DFT results

scheelite-type sodium metaperiodate | r²SCAN | electrons per atom (filled shells, I 5p): 1.6 | band centre from the valence band top (filled shells, I 5p): -4.83 eV | electrons per atom (filled shells, O 2p): 4.9 | band centre from the valence band top (filled shells, O 2p): -1.68 eV
Rb3MnIn3Br8 [R-3m] | r2SCAN+U+rVV10 | electrons per atom (filled shells, Rb 4p): 6.0 | band centre from the valence band top (filled shells, Rb 4p): -10.24 eV | electrons per atom (filled shells, Mn 3d): 5.2 | band centre from the valence band top (filled shells, Mn 3d): -3.65 eV | electrons per atom (filled shells, In 5s): 1.9 | band centre from the valence band top (filled shells, In 5s): -2.24 eV
TiV2Co9 [P4/mmm] | r²SCAN | electrons per atom (filled shells, Ti 3d): 3.0 | band centre from the Fermi level (filled shells, Ti 3d): -2.69 eV | electrons per atom (filled shells, V 3d): 3.9 | band centre from the Fermi level (filled shells, V 3d): -2.86 eV | electrons per atom (filled shells, Co 3d): 7.8 | band centre from the Fermi level (filled shells, Co 3d): -2.42 eV
C16H22Br6F2N2Sn [P-1] | r2SCAN+rVV10 | electrons per atom (filled shells, N 2p): 3.5 | band centre from the valence band top (filled shells, N 2p): -7.44 eV | electrons per atom (filled shells, H 1s): 0.6 | band centre from the valence band top (filled shells, H 1s): -5.54 eV | electrons per atom (filled shells, Sn 5s): 1.2 | band centre from the valence band top (filled shells, Sn 5s): -7.30 eV
MnFeAl [I4mm] | r²SCAN | electrons per atom (filled shells, Mn 3d): 5.7 | band centre from the Fermi level (filled shells, Mn 3d): -2.41 eV | electrons per atom (filled shells, Fe 3d): 6.8 | band centre from the Fermi level (filled shells, Fe 3d): -2.43 eV | electrons per atom (filled shells, Al 3p): 2.6 | band centre from the Fermi level (filled shells, Al 3p): -3.65 eV
(NH4)2PO3F·H2O [P21/c] | r2SCAN+rVV10 | electrons per atom (filled shells, O 2p): 5.0 | band centre from the valence band top (filled shells, O 2p): -2.20 eV | electrons per atom (filled shells, F 2p): 5.6 | band centre from the valence band top (filled shells, F 2p): -4.88 eV
Rb2RaTa2O7 [I4/mmm] | r²SCAN | electrons per atom (filled shells, Rb 4p): 6.0 | band centre from the valence band top (filled shells, Rb 4p): -9.34 eV | electrons per atom (filled shells, Ta 5d): 2.4 | band centre from the valence band top (filled shells, Ta 5d): -3.42 eV | electrons per atom (filled shells, O 2p): 5.0 | band centre from the valence band top (filled shells, O 2p): -2.08 eV
Hf4VIn3 [P4/mmm] | r²SCAN | electrons per atom (filled shells, In 5p): 2.3 | band centre from the Fermi level (filled shells, In 5p): -3.12 eV